{"compound": "additional He atom in a-Ta4N5", "system": "averaged over cells, highest saddle of the easiest percolating path", "method": "DFT (r2SCAN)", "remark": "a learned potential made the glass", "distance from He to the nearest host atom [Å]": 1.90, "coordination number of He": 6}